Simulation summary

Ca2Pd3Zn (space group R-3m, No. 166) by DFT-r2SCAN -> interband contribution to ε_2 at 3 eV 9.8, interband contribution to ε_2 at 5 eV 5.2
AgAu2Sn4 (space group C2/m, No. 12) by DFT-r2SCAN -> interband contribution to ε_2 at 0.5 eV 114, interband contribution to ε_2 at 0.75 eV 81, interband contribution to ε_2 at 1 eV 49, interband contribution to ε_2 at 1.25 eV 42, interband contribution to ε_2 at 1.5 eV 34, interband contribution to ε_2 at 2 eV 24
Ag3TeSe (space group R-3m, No. 166) by r²SCAN+rVV10 -> interband contribution to ε_2 at 3 eV 7.9, interband contribution to ε_2 at 5 eV 7.5
ZrVAs (space group I4/mmm, No. 139) by DFT-r2SCAN -> interband contribution to ε_2 at 0.5 eV 46, interband contribution to ε_2 at 0.75 eV 29, interband contribution to ε_2 at 1 eV 29, interband contribution to ε_2 at 1.25 eV 27, interband contribution to ε_2 at 1.5 eV 25, interband contribution to ε_2 at 2 eV 25
Sc4GeTe2Se (space group P2/m) by DFT-r2SCAN -> interband contribution to ε_2 at 0.5 eV 13, interband contribution to ε_2 at 0.75 eV 5.0, interband contribution to ε_2 at 1 eV 7.3, interband contribution to ε_2 at 1.25 eV 10, interband contribution to ε_2 at 1.5 eV 10, interband contribution to ε_2 at 2 eV 11
La2Ni5Zn5 (space group Pmmm, No. 47) by DFT-r2SCAN -> interband contribution to ε_2 at 3 eV 14, interband contribution to ε_2 at 5 eV 6.5
Sc4Cu2ZnGa (space group R-3m, No. 166) by DFT-r2SCAN -> interband contribution to ε_2 at 3 eV 11, interband contribution to ε_2 at 5 eV 9.7
TiIr2Pd (space group P4/mmm) by DFT-r2SCAN -> interband contribution to ε_2 at 3 eV 32, interband contribution to ε_2 at 5 eV 7.3
TiBi4 (space group Ibam, No. 72) by r²SCAN+rVV10 -> interband contribution to ε_2 at 3 eV 21, interband contribution to ε_2 at 5 eV 5.7
TiMo6 (space group R-3m, No. 166) by DFT-r2SCAN -> interband contribution to ε_2 at 0.5 eV 92, interband contribution to ε_2 at 0.75 eV 53, interband contribution to ε_2 at 1 eV 46, interband contribution to ε_2 at 1.25 eV 47, interband contribution to ε_2 at 1.5 eV 42, interband contribution to ε_2 at 2 eV 30
MgNi2P2 (space group I4/mmm, No. 139) by DFT-r2SCAN -> interband contribution to ε_2 at 3 eV 16, interband contribution to ε_2 at 5 eV 7.4
TaNbW (space group Cmcm, No. 63) by DFT-r2SCAN -> interband contribution to ε_2 at 0.5 eV 42, interband contribution to ε_2 at 0.75 eV 34, interband contribution to ε_2 at 1 eV 36, interband contribution to ε_2 at 1.25 eV 21, interband contribution to ε_2 at 1.5 eV 18, interband contribution to ε_2 at 2 eV 21
Ca2Ir3ZnGa4 (space group P-4m2, No. 115) by DFT-r2SCAN -> interband contribution to ε_2 at 0.5 eV 102, interband contribution to ε_2 at 0.75 eV 70, interband contribution to ε_2 at 1 eV 50, interband contribution to ε_2 at 1.25 eV 31, interband contribution to ε_2 at 1.5 eV 24, interband contribution to ε_2 at 2 eV 15
Sr5Pt2Ga5 (space group C2/m) by DFT-r2SCAN -> interband contribution to ε_2 at 3 eV 4.9, interband contribution to ε_2 at 5 eV 3.4
ScCo2Ga3 (space group P6/mmm, No. 191) by DFT-r2SCAN -> interband contribution to ε_2 at 3 eV 15, interband contribution to ε_2 at 5 eV 10
CuAlAsO (space group P4/nmm, No. 129) by DFT-r2SCAN -> interband contribution to ε_2 at 3 eV 13, interband contribution to ε_2 at 5 eV 7.5
YAgAl3 (space group I-4m2, No. 119) by DFT-r2SCAN -> interband contribution to ε_2 at 3 eV 22, interband contribution to ε_2 at 5 eV 6.5
Ti3Mn (space group P4/mmm) by DFT-r2SCAN -> interband contribution to ε_2 at 3 eV 23, interband contribution to ε_2 at 5 eV 8.6
SrAu6Ge2 (space group P4/mmm, No. 123) by DFT-r2SCAN -> interband contribution to ε_2 at 0.5 eV 38, interband contribution to ε_2 at 0.75 eV 42, interband contribution to ε_2 at 1 eV 31, interband contribution to ε_2 at 1.25 eV 30, interband contribution to ε_2 at 1.5 eV 23, interband contribution to ε_2 at 2 eV 19
Y2Rh3Ge (space group P63/mmc) by DFT-r2SCAN -> interband contribution to ε_2 at 3 eV 15, interband contribution to ε_2 at 5 eV 8.0
germanium phosphide (space group R3m, No. 160) by r²SCAN+rVV10 -> interband contribution to ε_2 at 0.5 eV 0.00, interband contribution to ε_2 at 0.75 eV 0.01, interband contribution to ε_2 at 1 eV 0.00, interband contribution to ε_2 at 1.25 eV 0.01, interband contribution to ε_2 at 1.5 eV 0.14, interband contribution to ε_2 at 2 eV 0.63
CaPd4ZnGa2 (space group R-3m, No. 166) by DFT-r2SCAN -> interband contribution to ε_2 at 0.5 eV 89, interband contribution to ε_2 at 0.75 eV 39, interband contribution to ε_2 at 1 eV 17, interband contribution to ε_2 at 1.25 eV 11, interband contribution to ε_2 at 1.5 eV 9.7, interband contribution to ε_2 at 2 eV 10
Ca2MgRh4As3 (space group P-4m2, No. 115) by DFT-r2SCAN -> interband contribution to ε_2 at 3 eV 9.0, interband contribution to ε_2 at 5 eV 5.3
Mg5Cu3 (space group P4/mmm, No. 123) by DFT-r2SCAN -> interband contribution to ε_2 at 3 eV 5.1, interband contribution to ε_2 at 5 eV 2.2
PtBi2S (space group R-3m, No. 166) by DFT-r2SCAN -> interband contribution to ε_2 at 0.5 eV 86, interband contribution to ε_2 at 0.75 eV 60, interband contribution to ε_2 at 1 eV 31, interband contribution to ε_2 at 1.25 eV 20, interband contribution to ε_2 at 1.5 eV 16, interband contribution to ε_2 at 2 eV 26
Y3Zr3IrTe2 (space group P-62m, No. 189) by DFT-r2SCAN -> interband contribution to ε_2 at 3 eV 12, interband contribution to ε_2 at 5 eV 8.0
La3Cu2Zn (space group P4/mmm, No. 123) by DFT-r2SCAN -> interband contribution to ε_2 at 3 eV 8.1, interband contribution to ε_2 at 5 eV 6.8
TlSr(CO3)2 (space group C2/c, No. 15) by DFT-r2SCAN -> interband contribution to ε_2 at 0.5 eV 12, interband contribution to ε_2 at 0.75 eV 3.9, interband contribution to ε_2 at 1 eV 0.63, interband contribution to ε_2 at 1.25 eV 0.20, interband contribution to ε_2 at 1.5 eV 0.55, interband contribution to ε_2 at 2 eV 1.6
NiPtS4 (space group C2/m, No. 12) by r²SCAN+rVV10 -> interband contribution to ε_2 at 3 eV 14, interband contribution to ε_2 at 5 eV 5.2
BaVN3 (space group P21/m, No. 11) by DFT-r2SCAN -> interband contribution to ε_2 at 0.5 eV 3.8, interband contribution to ε_2 at 0.75 eV 5.0, interband contribution to ε_2 at 1 eV 5.5, interband contribution to ε_2 at 1.25 eV 7.7, interband contribution to ε_2 at 1.5 eV 11, interband contribution to ε_2 at 2 eV 8.5
Rh2ZnSn2 (space group P4/mbm, No. 127) by DFT-r2SCAN -> interband contribution to ε_2 at 0.5 eV 73, interband contribution to ε_2 at 0.75 eV 33, interband contribution to ε_2 at 1 eV 18, interband contribution to ε_2 at 1.25 eV 21, interband contribution to ε_2 at 1.5 eV 20, interband contribution to ε_2 at 2 eV 17
Sc5Pt6Al (space group Immm, No. 71) by DFT-r2SCAN -> interband contribution to ε_2 at 3 eV 4.5, interband contribution to ε_2 at 5 eV 16